Calculations on ordered W0.5Mo0.5SSe (P-6m2) with LDA (VWN) yield an electron effective mass of 0.49 m_e. Calculations on Sr2PbZrO6 (Fm-3m) with SCAN yield an electron effective mass of 0.37 m_e.